Compound; Case; Functional; Remark; Binding energy to the surface (negative if bound) [eV]
SiH2I2 adsorbed on bare Co(0001); coverage 1.19 per nm², intact; rev-vdW-DF2; "the same calculation in r2SCAN+rVV10 missed its lab check; at best metastable, as a reacted form is lower in r2SCAN+rVV10"; -1.09